formula; space group; case; method; remark; surface energy γ [J/m^2]; observed
Sc2Zn3Al; P63/mmc; (10-10) surface, 9.1 Å film; rev-vdW-DF2; doubtful: it includes the strain energy of another functional's geometry; 1.5; -
Sc3FeC4(010); #71; 6.5-Å-thick slab; PET-OMat-S (machine-learned potential); -; 2.2; -
ordered Sr0.5Ca1.5Zn(110); #99; 10.5-Å-thick slab; GGA-PBEsol; -; 0.6; -
ZrTiN2; P-3m1; (10-10) surface, 9.0 Å film; PET-MAD-S 1.6 (machine-learned potential); -; 2.7; -
Y2Ni2Cu3(100); #12; 8.8-Å-thick slab; HISS; doubtful: it includes the strain energy of another functional's geometry; 1.1; -
Mg2AuAg; Fm-3m; (110) surface, 4.6 Å film; GGA-PBEsol; -; 1.0; -
Ba2Sr6Ca(100); #12; 18.7-Å-thick slab; HSEsol; doubtful: it includes the strain energy of another functional's geometry; 0.4; -
TiPdNiGa(110); #216; 8.5-Å-thick slab; r2SCAN+rVV10; doubtful: it includes the strain energy of another functional's geometry; 1.9; -
Zr2MoGe6(001); #21; 13.7-Å-thick slab; PET-OMAD-S (machine-learned potential); -; 1.5; -
Ti6InSb2(10-10); #189; 12.5-Å-thick slab; GGA-PBEsol; -; 1.8; -
Mg8Au3Sn2(110); #65; 7.6-Å-thick slab; r²SCAN; -; 0.7; -
La2SbO2(101); #139; 7.7-Å-thick slab; HSE; doubtful: it includes the strain energy of another functional's geometry; 0.7; -
ScSe; P-6m2; (11-20) surface, 16.3 Å film; PET-MAD-S 1.6 (machine-learned potential); -; 1.1; -
Hf3Fe2Cu(110); #123; 10.9-Å-thick slab; r2SCAN+rVV10; -; 2.4; -
AgMnO4; P21/c; (010) surface, 12.5 Å film; r²SCAN; -; 0.3; -
MnFe2Co; P-6m2; (11-20) surface, 7.3 Å film; MEAM (force field); -; 2.1; -
ZrPd4Zn5(110); #123; 8.7-Å-thick slab; MACE-MPA-0 (machine-learned potential); -; 1.2; -
Co4Ni8Cu(100); #12; 7.7-Å-thick slab; PET-OMat-S (machine-learned potential); -; 2.6; -
Hf4ZrC2N3(110); #12; 9.1-Å-thick slab; TM; doubtful: it includes the strain energy of another functional's geometry; 3.6; -
CrCoP; Pnma; (001) surface, 6.6 Å film; GGA-PBEsol; -; 2.6; -
Y2PTe(11-20); #166; 8.1-Å-thick slab; GAM; doubtful: it includes the strain energy of another functional's geometry; 0.9; -
ordered Ga0.2Al0.8P0.8As0.2(010); #44; 9.7-Å-thick slab; TPSS; doubtful: it includes the strain energy of another functional's geometry; 0.9; -
ordered Cd0.8Hg0.2Se0.2Te0.8(010); #8; 4.5-Å-thick slab; PET-MAD-S 1.6 (machine-learned potential); -; 0.2; -
Al(001); #213; 8.7-Å-thick slab; LDA; doubtful: it includes the strain energy of another functional's geometry; 1.0; Al (Fm-3m): mean surface energy = 1.08 J/m² (at the melting point)
NbAu2(001); #139; 18.1-Å-thick slab; HSE; doubtful: it includes the strain energy of another functional's geometry; 1.1; -
theta-Al2O3(100); -; 17.2-Å-thick slab; r²SCAN; -; 0.8; Al2O3 (phase not stated): mean surface energy = 0.905 J/m² (polycrystal)
B3NPAs(010); #8; 5.9-Å-thick slab; SG4; doubtful: it includes the strain energy of another functional's geometry; 0.3; -
Y3ScAl4(110); #123; 9.9-Å-thick slab; HSEsol; doubtful: it includes the strain energy of another functional's geometry; 1.3; -
Pb3TeO4I2; Amm2; (010) surface, 11.4 Å film; HISS+SOC; doubtful: it includes the strain energy of another functional's geometry; 0.3; -
Ba2Sn3O8; C2/m; (110) surface, 17.1 Å film; LDA; doubtful: it includes the strain energy of another functional's geometry; 1.0; -
Nb4W3(010); #8; 8.0-Å-thick slab; GGA-PBEsol; -; 3.4; -
Ba2PtGa(11-20); #160; 4.5-Å-thick slab; HSE; doubtful: it includes the strain energy of another functional's geometry; 0.4; -